optB88-vdW//rev-vdW-DF2 predicts that the reaction Ru(cyclo[C(CH(CH3)2)CHCHC(CH2)CHCH])(tmm)* → Ru(tmm)* + cyclo[C(CH(CH3)2)CHCHC(CH2)CHCH]* on Ru(0001) (tmm: trimethylenemethane) (remark: the same calculation in rev-vdW-DF2 missed its lab check; close to its periodic image, so may depend on the cell's size; the barrier may be too low, as DFT didn't follow the whole path) has an ETS − EIS, with the adsorbed reactant as initial state of 0.42 eV.

RPBE//rev-vdW-DF2 predicts that the reaction Mo(CH2CHCH2)(Cp)* → Mo(CH2CHCH2)* + (Cp)* on Mo(321) (remark: the barrier may be too low, as DFT didn't follow the whole path; the barrier may be far too high, as the path may not begin at the reactant's lowest pose) has an ETS − EIS, with the adsorbed reactant as initial state of 0.47 eV.